Q: What does r2SCAN on HSE06 geometries give for the Os(In) defect in bixbyite In2O3 (charge +2, spin 3/2, on the In site with 6 O at a mean 2.18 Å, about S6 symmetry, nucleus: In with 6 O at 2.10 to 2.33 Å, 3.37 Å from the atom with the most spin, mean of 6 alike)?
A: The CQ(¹¹⁵In) is 169 MHz and the net unpaired spin inside the atomic Voronoi polyhedron is 0.014 electrons.

Q: What does DD-PBE0 on HSE06 geometries give for the N(i) defect in monoclinic InGaZnO4 [P2/m] (Ga and Zn ordered in rows, charge 0, spin 1/2, about Cs symmetry, nucleus: In with 6 O at 2.11 to 2.26 Å, 2.93 Å from the atom with the most spin, mean of 2 alike)?
A: The CQ(¹¹⁵In) is 192 MHz and the net unpaired spin inside the atomic Voronoi polyhedron is 0.009 electrons.

Q: What does r2SCAN on HSE06 geometries give for the (In(Hf)–Al(Hf)) defect complex in monoclinic HfO2 [P21/c] (charge -1, spin 1/2, about C1 symmetry, nucleus: In with 6 O at 2.09 to 2.37 Å, part of the defect, 2.66 Å from the atom with the most spin) (remark: this charge is never the stable one)?
A: The CQ(¹¹⁵In) is 274 MHz and the net unpaired spin inside the atomic Voronoi polyhedron is 0.005 electrons.

Q: What does PBEsol on HSE06 geometries give for Ca on Ga's site next to In on Ga's site in wurtzite GaN [P63mc] (charge 0, spin 1/2, about C1 symmetry, nucleus: In with 4 N at 2.07 to 2.12 Å, part of the defect, 4.89 Å from the atom with the most spin)?
A: The CQ(¹¹⁵In) is -89.0 MHz and the net unpaired spin inside the atomic Voronoi polyhedron is 0.000 electrons.